Computed values

At the r²SCAN level, Ba4Nb2O9 (space group P63/m) shows a bulk over shear modulus of 2.43, a longitudinal sound speed of 4.78 km/s, a transverse sound speed of 2.47 km/s, a mean sound speed of 2.76 km/s, a Debye temperature of 316 K and a minimum lattice thermal conductivity of 0.80 W/(m K).
At the r2SCAN+rVV10 level, the actinium cobalt bromide Ac4CoBr5 (space group Immm) shows a states at Fermi level with spin-orbit coupling of 0.29 per eV per atom.
According to r²SCAN, intermetallic SrRh2Ga9 (space group P6/mmm) has a width of hyperbolic range of 0.00 eV and a mean interband ε2 from 800 to 2500 nm of 25.
At the r²SCAN level, the gold rhodium fluoride AuRhF5 (space group C2/c) shows a magnetisation of 0.11 T.
According to r²SCAN, Pd3SbTe (space group Pmc2_1) has a reflectance (450 nm) of 52 %, a reflectance (550 nm) of 60 %, a reflectance (633 nm) of 58 % and a reflectance (650 nm) of 57 %.
According to r²SCAN, the lithium protactinium fluoride LiPaF6 (space group R-3) has a mean Bader charge (Li) of 0.93 e, a mean Bader charge (Pa) of 3.30 e and a mean Bader charge (F) of -0.70 e.
According to r2SCAN+U, the potassium silver nickel fluoride KAgNi2F6 (space group P4/mmm) has an energy above hull of 14 meV/atom and a density of 4.99 g/cm³.
At the r²SCAN level, the calcium zinc aluminum silicide CaZn2AlSi (space group I-4m2) shows a colour CIELAB (L*) of 80, a colour CIELAB (a*) of -4, a colour CIELAB (b*) of -2 and a colour CIELAB (C*) of 4.
At the r²SCAN level, intermetallic Mg2PdSn2 (space group C2/m) shows an interband ε2 (0.5 eV) of 44, an interband ε2 (0.75 eV) of 33, an interband ε2 (1 eV) of 32, an interband ε2 (1.25 eV) of 28, an interband ε2 (1.5 eV) of 25 and an interband ε2 (2 eV) of 26.
At the r²SCAN level, Hf3TaGa2 (space group Fmm2) shows a mean Bader basin volume (Hf) of 16.8 Å³, a mean Bader basin volume (Ta) of 22.8 Å³ and a mean Bader basin volume (Ga) of 19.6 Å³.
According to r2SCAN+rVV10, Sc2Se3 (space group R-3m) has a nearest neighbours (Sc–Se) of 2.60 Å.
According to r²SCAN, Nb2Co2Zn (space group P4/mbm) (remark: metallic, and in good metals electrons carry most of the heat) has a bulk over shear modulus of 2.23, a longitudinal sound speed of 5.69 km/s, a transverse sound speed of 3.02 km/s, a mean sound speed of 3.37 km/s, a Debye temperature of 414 K and a minimum lattice thermal conductivity of 1.1 W/(m K).